First-principles data

crystal	space group	case	theory	remark	result
In-Ga-O in the amorphous phase (In:Ga at. ratio 3:1)	-	O atom (bonded to 3 In and 1 Ga; 3.56 Å from the defect) at an O vacancy (charge 0; the missing O was bonded to 3 In and 1 Ga; nearest metals Ga at 1.6 Å, In at 2.0 Å, In at 2.3 Å, In at 2.7 Å and Ga at 3.4 Å)	DFT-r2SCAN	not checked against measurements; a learned potential made the glass; it may ionize in a larger cell; with the core hole its sign may differ	O 1s binding energy shift in the initial-state approximation, relative to the O mean in the pristine film 0.66 eV; initial-state O 1s core-level shift (CLS) from the same atom's binding energy in the pristine structure -0.07 eV
monoclinic zirconia	-	O-Nb pair (O_i–Nb_Zr), charge 0, spin 1/2, about C1 symmetry, nucleus: Nb with 7 O at 1.92 to 2.39 Å, part of the defect, 3.72 Å from the atom with the most spin	DFT-HSE06	this charge is never the stable one	local spin population from Voronoi analysis -0.001 electrons; Nd↑ − Nd↓ in the atom's PAW sphere -0.001 electrons
glassy Ga2O3	-	O atom (bonded to 3 Ga at 1.86 to 1.90 Å), defect-free, quenched sample 5	DFT-r2SCAN	such values missed their lab check; a learned potential made the glass	C_Q(¹⁷O) 6.82 MHz; quadrupolar asymmetry parameter ηQ 0.26
unterminated 4H-SiC(11-20) surface	-	surface Si atom (bonded to 3 C, and to N of the adsorbate; level with the adsorbate-free surface's top heavy atom) beside intact adsorbed SiMe3(NMe2), coverage 0.93 per nm²	r²SCAN on r²SCAN+rVV10 geometries	at best metastable, as a reacted form is lower	initial-state Bader charge of Si (no core hole) 2.77 e; Bader charge of Si with the core hole (hole charge included) 1.89 e
Ga-Zn-O in the amorphous phase (Ga:Zn at. ratio 2:1)	-	O atom (neighbours Ga at 1.90 Å (which has 4 O), Ga at 1.90 Å (4 O), Ga at 1.95 Å (4 O); 2.37 Å from the defect) at an O vacancy (charge +2; the missing O was bonded to 2 Ga and 2 Zn; nearest metals Ga at 2.2 Å, Zn at 2.4 Å, Ga at 2.4 Å, Zn at 2.7 Å and Zn at 2.8 Å), 1 eV broadening, energy scale calibrated to ZnO's measured peak	r²SCAN with a full core hole	not checked against measurements; a learned potential made the glass	O K-edge absorption intensity at the top of peak 1 of 4 (as a cross section) 1.30 Mb; O K-edge XANES peak height (absolute cross section, 2nd of 4 peaks) 0.62 Mb; O K-edge XANES intensity at the top of peak 3 of 4 (as a cross section) 0.70 Mb; O K-edge XAS intensity at the top of peak 4 of 4 (as a cross section) 0.73 Mb
OH-terminated α-quartz SiO2(0001) with 9.7 OH nm⁻² as geminal silanols	-	Cl atom (bonded to Ga; one of 3 alike) of intact adsorbed GaCl3, coverage 0.70 per nm²	PBEsol ΔSCF on r²SCAN+rVV10 geometries	its lab check passed, but had no case like this	EB(Cl 2p3/2) (adsorbate-free surface E_vac = 0, calibrated to one experimental line) 204.72 eV
neutral hydrolysis in water of the Si–C linkage in SiF3–C6H5 (cluster model of a low-k film as made or after plasma exposure)	-	3 further explicit waters, in pure water, associative path	LC-ωPBE-D3(BJ)/SMD//B3LYP-D4	this method missed its lab check	activation free energy at 25 °C (largest rise from the reactants or any earlier minimum) 119.9 kJ mol⁻¹; log10 of the reaction rate per bond in 1/s from the Eyring equation for pure water at 25 °C -8.2
amorphous In-Ga-Zn oxide (In:Ga:Zn = 5:1:6)	-	O atom (neighbours Ga at 1.83 Å (which has 4 O), Zn at 1.98 Å (5 O), In at 2.14 Å (6 O), Zn at 2.35 Å (5 O)), defect-free, quenched sample 5, 1 eV broadening, energy scale calibrated to ZnO's measured peak	r²SCAN with a full core hole	such values missed their lab check; a learned potential made the glass	oxygen K-edge photoabsorption onset (defined by σ reaching 0.25 Mb) 532.17 eV; spectral centroid Ec of the oxygen K-edge absorption in the range 528 to 548 eV 538.49 eV; 1st peak energy in O K-XANES (of 2 peaks) 535.3 eV; position of the 2nd of 2 oxygen K-edge absorption peaks 537.8 eV
N_O near the a-Al2O3/a-InGaZn4O7 interface	-	2.3 Å into the amorphous Al2O3 from interface 1, at a site bonded to 4 Al	DFT-HSE06	one site in one model	total spin moment in charge state +5 0.00 Bohr magnetons; d(N–O), shortest bond of the N atom, q = +5 1.216 Å; intrinsic atomic orbital charge, N atom, q = +5 0.40 e
amorphous In-Ga-Zn oxide (In:Ga:Zn = 3:2:1)	-	O atom (bonded to 1 Ga and 2 Zn at 1.80 to 1.92 Å), defect-free, quenched sample 5	DFT-r2SCAN	such values missed their lab check; a learned potential made the glass	C_Q(¹⁷O) 5.41 MHz; quadrupolar asymmetry parameter ηQ 0.62
isolated W_ad on Au(111) (biaxial tension, ε = 3%)	-	-	r²SCAN+rVV10	-	E_hcp − E_fcc -0.045 eV
pentatitanium trisilicide	P63/mcm, No. 193	Cl trapped at a vacancy of Ti, the lowest of the inequivalent Ti sites, Cl next to 5 Ti	r²SCAN+rVV10 on rescaled r²SCAN geometries	not checked against measurements; includes the vacancy's move to another kind of site; a site further from the vacancy may bind it more	interstitial Cl–vacancy binding energy without zero-point correction (positive = attractive) -0.02 eV; Eb(Cl–vacancy) for interstitial Cl (positive = bound, incl. r²SCAN ZPE) -0.01 eV
HfO2(-111) (monoclinic, hydroxylated, 2.3 terminal OH + 2.3 bridging OH + 2.3 H2O per nm²)	-	surface Hf atom (bonded to 6 O, and to N of the adsorbate; 1.9 Å below the adsorbate-free surface's top heavy atom) beside reacted Hf(NMe2)4 (split into C6H19HfN3 (with H from the slab, on Hf and O) and C2H7N (with H from the slab, with no bond to the surface)), coverage 0.76 per nm²	HSE06 ΔSCF on r²SCAN+rVV10 geometries	its lab check passed, but had no case like this; other products may be lower; less sure for a transition metal in a compound	Hf 4f7/2 CLS relative to the substrate component -0.06 eV
In-Zn-O in the amorphous phase (In:Zn at. ratio 1:2)	-	In atom (with a share of the trapped electrons; neighbours O at 2.14, 2.16, 2.27 and 2.35 Å; nearest metal Zn at 2.67 Å; 1.74 Å from the defect) at an O vacancy (charge 0; the missing O was bonded to 2 In and 1 Zn; nearest metals Zn at 1.6 Å, In at 1.7 Å, In at 1.8 Å, In at 3.3 Å and Zn at 3.6 Å)	LAK ΔSCF on r²SCAN geometries	not checked against measurements; a learned potential made the glass	In 3d chemical shift in binding energy, referenced to the average of all In sites in the defect-free film 0.02 eV
gaseous Ru(CO)	-	name: carbonylruthenium	binary-encounter-Bethe (BEB) theory on G0W0 levels//ωB97X-D3(BJ)	not checked against measurements	total cross section for ionization by electron impact at 8 eV 0.0912 Å²; total cross section for ionization by electron impact at 10 eV 1.02 Å²; total cross section for ionization by electron impact at 12 eV 2.10 Å²; total cross section for ionization by electron impact at 15 eV 3.51 Å²; total cross section for ionization by electron impact at 20 eV 5.75 Å²; total cross section for ionization by electron impact at 30 eV 8.54 Å²
WZ Al0.75Y0.25N(0001) between (0001)-oriented hafnium plates with no voltage across them	-	8 cation planes thick, ordered alloy with zigzag chains of the rarer cation, hcp Hf strained to fit the film, single domain	RPBE on r²SCAN+rVV10 geometries	the same calculation in r2SCAN+rVV10 missed its lab check; the electrode is strained by up to 5.0%; an interface reacted; a band edge may be pinned at the Fermi level; includes any change in the interface's bonding	switching-induced shift of the electron injection barrier (P away from minus toward the electrode) -0.53 eV
MgZnO2 (Pmc2₁) with Zr replacing 3.12% of the Mg atoms, a dopant density of 6.6×10²⁰ cm⁻³	-	ordered alloy, periodic array of neutral dopants, at the undoped r2SCAN lattice, no spin-orbit coupling	TASK on r²SCAN geometries	not checked against measurements	ratio of free-electron concentration to dopant concentration 2
distorted cubic TaN(100) without adsorbates	-	Mg atom (bonded to 7 C, and to N of the surface) of intact adsorbed MgCp2, coverage 0.65 per nm²	PBEsol ΔSCF on r²SCAN+rVV10 geometries	not checked against measurements; the thin slab distorts; the surface is metastable, as it has a lower form; partly dissociated, with a bond stretched by over 18%; the slab is probably too thin, so it may be 0.4 eV off	core-level Mg 2p3/2 binding-energy shift (relative to Mg bonded to 10 C in gaseous MgCp2, after adding the adsorbate-free surface's work function) -1.83 eV
reaction Si3H8* → SiH3SiH2SiH2* + H* on Si-terminated tetragonal MoSi2(112) precovered with 3.6 (Cp) per nm²	-	1.65 nm² cell	RPBE//rev-vdW-DF2	the layer rearranges into a higher form than its reference, and a lower one may exist; the search may have missed a lower arrangement of the layer; the clean surface's cell may differ in width; it binds differently on the clean surface	ΔETS relative to the clean surface (gas-phase reference for both) 1.36 eV
reaction H2* → 2 H* on Ru(0001) precovered with 0.6 cymene per nm²	-	1.59 nm² cell, cymene: p-cymene	rev-vdW-DF2	this method missed its lab check on clean surfaces' barriers; any barrier to entering the layer is left out	TS energy vs. gas-phase reactant -0.47 eV
Al-terminated Ni2Al3(10-11) slab with adsorbed acac	-	1.93 nm² cell, acac: acetylacetonate	rev-vdW-DF2	not checked against measurements; the surface itself rearranges; at best metastable in rev-vdW-DF2; a forced packing, past saturation	adsorbate formation energy, averaged over all adsorbates at 4.7/nm², with respect to CH4(g), H2O(g) and H2(g) 3.89 eV
CO adsorption on GaN(10-10) bearing Ga–NH2 and N–H terminations, one per top atom	-	coverage 1.01 per nm², intact	ωB97M-V//r²SCAN+rVV10	not checked against measurements; at best metastable, as a reacted form is lower in r2SCAN+rVV10	E_ads (negative for stable adsorption) -0.18 eV
reaction ZrCpCl3* + SiH3* → ZrCpCl2* + SiH3Cl* on Si-terminated ZrSi2(021) (axes c < a < b)	-	-	harmonic transition-state theory on rev-vdW-DF2	this method missed its lab check on barriers	log10 of the forward rate coefficient in s⁻¹ per surface site at 200 °C, for unit coverages of the reactants 1.0; log10 of the forward rate coefficient in s⁻¹ per surface site at 300 °C, for unit coverages of the reactants 3.0; log10 of the forward rate coefficient in s⁻¹ per surface site at 400 °C, for unit coverages of the reactants 4.3; log10 kb (s⁻¹ per site, unit coverages) at 300 °C 7.3
gaseous YCl3(NMe3)⁻	-	doublet, anion of: trichloro(trimethylamine)yttrium	ωB97X-D3(BJ)	-	central atom–ligand distance d(Y–Cl) 2.532 Å; internuclear separation R(Y–N) 2.675 Å; Cl-Y-Cl bond angle 118 °; angle Cl-Y-N 82 °
interstitial O near the interface of amorphous HfO2 on amorphous InGa3Zn2O8	-	0.7 Å into the amorphous HfO2 from interface 1, bonded to 1 O at charge +2, bonded to 2 Hf + 2 Zn at charge -2	HISS	one site in one model; a metastable level in HSE06; includes a wider rearrangement of the stack; not converged with the cell's size; the same calculation in HSE06 missed its lab check	ε(0/-1) − E_VBM, a-InGa3Zn2O8 2.90 eV
clean Si(001)-(2×1) surface	-	reaction Ge2H6(g) → Ge2H5* + H* (dissociative adsorption) at neighbouring atoms of two dimers in one row (bare Ge and bare Ge), 2.36 nm² cell	rev-vdW-DF2//r²SCAN+rVV10	not checked against measurements	adsorption energy prior to reaction, negative for binding -0.67 eV
Hf0.5Zr0.5O2 in space group Pca2₁ (No. 29)	-	clamped to the polar phase's (011) plane at -3% biaxial strain, in its own lowest orientation, one quasi-random Hf16Zr16O64 cell	DFT-r2SCAN	not checked against measurements	relative energy with respect to the ferroelectric Pca2_1 film 0.0 meV per formula unit
(10-10) surface of β-phase Si3N4, originally clean, then O-substituted (2 N replaced by 3 O, 6.0 per nm²)	-	recoil ejection of SiO from the surface, kick along the outward normal to the group SiO as a whole with ligands that it shared with its neighbours, which has 3 Si-O and 1 O-Si bonds to the surface and whose Si lies 2.42 Å below the highest atom, 1.32 nm² cell at 0 K, one trajectory after a recoil of 29.02 eV	r²SCAN molecular dynamics	-	magnetisation integrated within the SiO group's atomic spheres at t = 4.86 fs 0.00 Bohr magnetons; magnetisation integrated within the SiO group's atomic spheres at t = 9.9 fs 0.00 Bohr magnetons; magnetisation integrated within the SiO group's atomic spheres at t = 14.97 fs 0.08 Bohr magnetons; magnetisation integrated within the SiO group's atomic spheres at t = 21.01 fs 0.15 Bohr magnetons; magnetisation integrated within the SiO group's atomic spheres at t = 28.79 fs 0.27 Bohr magnetons; magnetisation integrated within the SiO group's atomic spheres at t = 37.04 fs 0.38 Bohr magnetons
acid hydrolysis of the Al–N bond in the AlN cluster model Al(OH)2(H2O)-NHAl(OH)2(H2O) by aqueous H3O⁺	-	3 further explicit waters, etchant at 1 mol/L, hydrolysis	ωB97M-V/C-PCM//B3LYP-D4	this method missed its lab check; includes the metal's uptake of water; the metal may hold too few waters; forms with a further bridge, which can be much lower, were left out	Gibbs energy ΔG of the post-reactive complex relative to the reactants at infinite separation (25 °C) -107.0 kJ mol⁻¹
wurtzite aluminum nitride	P63mc, No. 186	Os incorporated on the Al sublattice, charge -2, spin 3/2, about C3v symmetry, nucleus: N with 4 Al at 1.87 to 1.91 Å, 3.51 Å from the atom with the most spin, mean of 6 alike	PBEsol on HSE06 geometries	-	a_iso(¹⁴N) 1.57 MHz; axial part b of the ¹⁴N hyperfine interaction (A∥ = a_iso + 2b) 0.28 MHz; quadrupolar coupling constant CQ for nitrogen-14 -0.10 MHz; local spin population from Voronoi analysis 0.022 electrons
the reaction SiClF2* → SiClF* + F* on Co/Si-terminated CoSi2(110)	-	-	rev-vdW-DF2	this method missed its lab check	forward activation barrier from the adsorbed reactant 0.49 eV
cobalt monosilicide	P213, No. 198	S interstitial, most stable site, S taken from S2 gas	r²SCAN+rVV10 on rescaled r²SCAN geometries	not checked against measurements; the small cell strains the interstitial, raising its energy	energy of solution ΔE_sol (ZPE not included) 6.31 eV; energy of solution corrected for zero-point vibrations using r2SCAN frequencies 6.38 eV